formula  space group  functional  calculated direct band gap [eV]  observed
rock-salt BaS  No. 225  DFT-PBEsol  2.096  smallest direct gap 3.94 eV (NaCl structure, 2 K, at X)